{"formula": "intermetallic OsRuRh8", "sg": "P2/m", "case": "-3% biaxial strain in the (100) plane", "xc": "DFT (r2SCAN)", "longest distance from Os to its first shell of neighbours [Å]": 2.703, "strain normal to the (100) plane [%]": 1.807}
{"formula": "Sr2Os4GeP3", "sg": "Amm2", "case": "at 3 GPa", "xc": "DFT (r2SCAN)", "longest distance from Os to its first shell of neighbours [Å]": 2.461, "change in volume [%]": -3.533}